Calculated properties

Compound	Case	Functional	Result
sapphire (alumina)	point defect Mn(Al), charge 0, spin 2, about C1 symmetry	DD-PBE0 on HSE06 geometries	net spin on all the Al atoms 0.02 electrons; net spin on all the Mn atoms 3.75 electrons; net spin on all the O atoms 0.23 electrons
wurtzite aluminum nitride	point defect Mo(Al), charge +1, spin 1, about C3v symmetry	PBEsol on HSE06 geometries	net spin on all the Al atoms 0.16 electrons; net spin on all the Mo atoms 1.44 electrons; net spin on all the N atoms 0.40 electrons